DFT results

orthorhombic ordered Hf0.5Zr1.5C (#65) was studied in r2SCAN, where its D_calc equals 7.67 g/cm³, its formation energy with respect to competing phases equals 40 meV per atom, its cohesive energy (E_coh) equals 7.16 eV per atom and its DOS at the Fermi level equals 0.35 per eV per atom.
LaGa2P3 (P-1) (no spin) was studied in r²SCAN+rVV10, where its D_calc equals 4.78 g/cm³, its cohesive energy (E_coh) equals 4.28 eV per atom and its DOS at the Fermi level equals 0.158 per eV per atom.
orthorhombic Ca5Si2 (#55) was studied in r2SCAN, where its D_calc equals 2.03 g/cm³, its cohesive energy (E_coh) equals 3.17 eV per atom and its DOS at the Fermi level equals 0.076 per eV per atom.
Within r²SCAN+U, monoclinic Cu2FeF6 (#14) is found to have a D_calc of 4.73 g/cm³ and a formation energy with respect to competing phases of 30 meV per atom.
Within r²SCAN+rVV10, triclinic YPSe3 (#2) is found to have a D_calc of 4.76 g/cm³, a formation energy with respect to competing phases of 82 meV per atom and a cohesive energy (E_coh) of 4.27 eV per atom.
triclinic PdRu2O4 (#2) was studied in r²SCAN+U, where its D_calc equals 7.34 g/cm³ and its formation energy with respect to competing phases equals 253 meV per atom.
Within r2SCAN, tetragonal MgF2 (#122) is found to have a D_calc of 2.01 g/cm³ and a cohesive energy (E_coh) of 4.75 eV per atom. Experimentally, MgF2 (P42/mnm) has a cohesive energy of 336.82 kcal/mol (single crystal, atomization enthalpy at 298.15 K). Experimentally, MgF2 (sellaite, P42/mnm) has a density of 3.148 g/cm³.
orthorhombic Sc2Te3 (#71) was studied in r²SCAN+rVV10, where its D_calc equals 5.23 g/cm³ and its cohesive energy (E_coh) equals 4.59 eV per atom. As measured, Sc2Te3 (hexagonal) has a density of 5.29 g/cm³ (298 K). As measured, Sc2Te3 (phase not stated) has a cohesive energy of 4.38 eV per atom (heats of formation).
CaTiC (P4/nmm) was studied in r2SCAN, where its D_calc equals 2.64 g/cm³, its formation energy with respect to competing phases equals 34 meV per atom, its cohesive energy (E_coh) equals 5.41 eV per atom and its DOS at the Fermi level equals 0.31 per eV per atom.
Cu3MnScHfO6 (P6322) was studied in r²SCAN+U, where its D_calc equals 6.00 g/cm³ and its formation energy with respect to competing phases equals 54 meV per atom.
monoclinic GaTaO2 (#11) was studied in r2SCAN, where its D_calc equals 7.82 g/cm³, its formation energy with respect to competing phases equals 56 meV per atom, its cohesive energy (E_coh) equals 6.27 eV per atom and its DOS at the Fermi level equals 0.10 per eV per atom.
Ni5Pt2 (C2/m) was studied in r2SCAN, where its D_calc equals 13.45 g/cm³, its formation energy with respect to competing phases equals 17 meV per atom, its cohesive energy (E_coh) equals 5.02 eV per atom and its DOS at the Fermi level equals 1.06 per eV per atom.
Within r²SCAN+U, monoclinic Mn2GeO5 (#15) is found to have a D_calc of 4.60 g/cm³ and a formation energy with respect to competing phases of 61 meV per atom.
rhombohedral ScGaSb2 (#160) was studied in r²SCAN+rVV10, where its D_calc equals 5.54 g/cm³, its formation energy with respect to competing phases equals 54 meV per atom, its cohesive energy (E_coh) equals 3.82 eV per atom and its DOS at the Fermi level equals 0.12 per eV per atom.
monoclinic MgSc2S4 (#12) was studied in r2SCAN, where its D_calc equals 2.98 g/cm³ and its cohesive energy (E_coh) equals 5.05 eV per atom.
Within r2SCAN, triclinic Mg4TaN4 (#2) is found to have a D_calc of 5.26 g/cm³, a formation energy with respect to competing phases of 77 meV per atom, a cohesive energy (E_coh) of 4.83 eV per atom and a DOS at the Fermi level of 0.13 per eV per atom.